Simulation summary

[r2SCAN+rVV10] monoclinic RuPd3P5 (C2/c, No. 15): ρ = 6.76 g/cm³, energy above the convex hull of competing phases = 172 meV per atom, cohesive energy of the solid = 4.59 eV/atom, total DOS at the Fermi energy = 0.27 per eV per atom
[DFT-r2SCAN] trigonal Gd2UO6 (P-3m1, No. 164): shear modulus μ = 76 GPa, Young's modulus E = 200 GPa